{"formula": "C₉H₁₁ClCu₂O₁₀", "sg": "Cmcm, no. 63", "xc": "hybrid DFT (HSE06)", "computed minimum vertical gap between the valence and conduction bands [eV]": 4.00}
{"formula": "GeN4H10F6", "sg": "P21/c", "xc": "hybrid DFT (HSE06)", "computed minimum vertical gap between the valence and conduction bands [eV]": 6.99, "computed band gap including spin-orbit coupling [eV]": 6.99}